Computed values

niobium disilicide in P6$_{2}$22, C40 structure, (0001)[01$\bar{1}$0] shear, all other stress components relaxed by DFT-r2SCAN → Si–Si distance for the most elongated Si–Si neighbor pair under 0% shear strain 2.557 Å, Si–Si distance for the most elongated Si–Si neighbor pair under 1.4% shear strain 2.563 Å, Si–Si distance for the most elongated Si–Si neighbor pair under 3.5% shear strain 2.574 Å, Si–Si distance for the most elongated Si–Si neighbor pair under 7% shear strain 2.596 Å, Si–Si distance for the most elongated Si–Si neighbor pair under 10.5% shear strain 2.625 Å, Si–Si distance for the most elongated Si–Si neighbor pair under 14% shear strain 2.661 Å
silicon in P6$_{3}$/mmc, hexagonal-diamond structure, in shear on (10-10) along [-12-10], other stresses relaxed by DFT-r2SCAN → Si–Si distance for the most elongated Si–Si neighbor pair under 17.5% shear strain 2.408 Å, Si–Si distance for the most elongated Si–Si neighbor pair under 21% shear strain 2.413 Å, Si–Si distance for the most elongated Si–Si neighbor pair under 24.5% shear strain 2.416 Å, Si–Si distance for the most elongated Si–Si neighbor pair under 28% shear strain 2.418 Å, Si–Si distance for the most elongated Si–Si neighbor pair under 31.5% shear strain 2.414 Å
TaSi2 in P6222, C40 structure, in tension along [0001], other stresses relaxed by DFT-r2SCAN (remark: past the first instability in r2SCAN) → spacing of the Si-Si neighbours stretched most by the load at 17.5% strain in tension 2.883 Å, spacing of the Si-Si neighbours stretched most by the load at 20% strain in tension 2.933 Å, spacing of the Si-Si neighbours stretched most by the load at 22.5% strain in tension 2.983 Å, spacing of the Si-Si neighbours stretched most by the load at 25% strain in tension 3.031 Å